First-principles data

Task: estimate the MN15-L result for AlGaScN3 (I4mm, No. 107) (+1.6% uniaxial strain along [001]).
Answer: calculated Eg 1.5 eV

Q: What does PBEsol give for Zn2Zr3Hf (P4mm, No. 99) (on the lattice of HfZr3Cu2)?
A: The min. optical phonon freq. at Γ (imag. as negative) is 78.46 1/cm.

Task: estimate the vdW-DF2 result for Se (C2/m, No. 12).
Answer: min. optical phonon freq. at Γ (imag. as negative) 59.26 1/cm

Q: What does HSE06 give for As2CuO4 (P4/ncc, No. 130) (remark: not the ground state)?
A: The calculated Eg is 2.2 eV.